* Li1 O2 Y1 (space group R-3m): RPA@r2SCAN formation enthalpy -3.11 eV/atom
* Al1 Cs3 H3 Sb3 Sc2 (space group R3): DFT (r2SCAN) formation enthalpy -0.57 eV/atom